[r2SCAN] Ba₂PdCuP₂ (P6̄m2, #187): lightness (L*) = 65, CIELAB a* = -4, CIELAB b* = 3, C* (CIELAB color) = 5
[r2SCAN] V₃Sn (Cmcm, #63): mean Bader charge on vanadium atoms = 0.36 e, mean Bader charge on tin atoms = -1.09 e